{"compound": "a-GaZnO (Ga:Zn = 5:1)", "system": "nearest metal to an H on metal at an O vacancy holding two H (charge 0)", "method": "LAK ΔSCF on r2SCAN geometries", "remark": "not checked against measurements; a learned potential made the glass; some sites include a lasting rearrangement of the glass", "mean core-level binding-energy shift ΔEB of Ga 2p (6 sites bonded to 4 O and 1 H, zero at the Ga average of the defect-free film) [eV]": -0.23}
{"compound": "amorphous In-Ga-Zn oxide (In:Ga:Zn = 2:1:2)", "system": "Ga atom (neighbours O at 1.81, 1.84 and 1.93 Å; H at 1.60 Å; nearest metal Ga at 3.05 Å; 1.6 Å from the defect) at an O vacancy holding two H (charge +2; as one H on metal and a hydroxyl; the missing O was bonded to 1 In, 1 Ga and 1 Zn; nearest metals Ga at 1.7 Å, In at 2.3 Å, Zn at 2.4 Å, In at 3.3 Å and Zn at 3.4 Å)", "method": "r2SCAN ΔSCF", "remark": "not checked against measurements; a learned potential made the glass; without the cell's charged background, about 0.2 eV higher per unit of positive charge", "Ga 2p binding energy relative to the average for gallium in the defect-free film [eV]": 0.54}
{"compound": "a-InGaO (In:Ga = 1:5)", "system": "Ga atom (with a share of the trapped electrons; neighbours O at 1.86, 1.91 and 1.96 Å; nearest metal Ga at 2.42 Å; 1.7 Å from the defect) at an O vacancy (charge 0; the missing O was bonded to 3 Ga; nearest metals Ga at 1.7 Å, Ga at 2.2 Å, Ga at 2.2 Å, Ga at 3.4 Å and Ga at 3.5 Å)", "method": "HSE06 ΔSCF on r2SCAN geometries", "remark": "not checked against measurements; a learned potential made the glass; includes a lasting rearrangement of the glass", "Ga 2p binding energy relative to the average for gallium in the defect-free film [eV]": -0.27}
{"compound": "beta-Ga2O3", "space_group": "C2/m", "system": "Li on Ga's site next to a vacancy of O, charge 0, on the O site with 3 Ga at 1.84 to 1.94 Å and the Ga site with 4 O at 1.84 to 1.87 Å, atom: Ga with 5 O at 1.89 to 2.03 Å, 2.2 Å from the defect", "method": "HSE06 ΔSCF on r2SCAN geometries", "remark": "such values missed their lab check, which had only other elements", "Ga 2p binding energy shift with respect to the corresponding site in the pristine bulk [eV]": 0.69, "Ga 2p binding energy minus its site-averaged value in the defect-free lattice [eV]": 0.64}